First-principles data

GeSnO4 in I41md, tetragonal | GGA-PBEsol (remark: doubtful: it includes the strain energy of another functional's geometry) | heat of formation -1.73 eV/atom
thallium silver titanium fluoride Tl2AgTiF6 in Fm-3m, cubic | GGA-PBEsol | Poisson's ratio νH in the Hill approximation 0.443
CaSeO4 in P6222 | DFT-LDA | V/N 15.8 Å3/atom
intermetallic YVCoAu in Amm2, orthorhombic | GGA-PBE | unit-cell parameter a 4.445 angstrom | b-axis lattice constant 3.267 angstrom | c lattice constant 10.65 angstrom | calculated density 8.501 g/cm³ | mean NN distance 2.493 angstrom
hafnium platinum sulfide HfPtS4 in P2/m, monoclinic | DFT-LDA | calculated bandgap energy 0.56 eV
TaSe2, sheet, -2% biaxial strain in its plane | PET-OMat-S (machine-learned potential) (remark: without LO-TO splitting) | highest-frequency Γ mode without LO–TO splitting 262 cm-1
Ir11Ni in P-6m2, at 6 GPa | GGA-PBE | DOS within ~0.4 eV of EF 1.260 states/eV per atom
SnGeSi in C2/m, monoclinic, (001)-plane biaxial strain: +0.5% | SevenNet-l3i5 (machine-learned potential) | E_strain 0.351 meV atom⁻¹ | direction-averaged in-plane stress σip (positive for tension) 0.437 GPa
zirconium titanium chromium carbide ZrTi2CrC4 in C2/m, monoclinic, (001)-plane biaxial strain: +1% | PET-OMat-S (machine-learned potential) | V/N 10.7 Å3/atom
Ge3Si in P-3m1, trigonal | DFT-LDA | minimum optical phonon frequency ω_min at the Γ point (imaginary modes negative) 50.25 cm-1
ZrSi2O6 in C222, orthorhombic, P = 3 GPa | DFT-LDA | effective mass of electrons 0.55 mₑ
CdZn3O4 in P3m1, +3% uniaxial strain along [0001] | PET-OMAD-S+D3(BJ) (machine-learned potential) | minimum optical phonon frequency ω_min at the Γ point (imaginary modes negative) 41.60 cm-1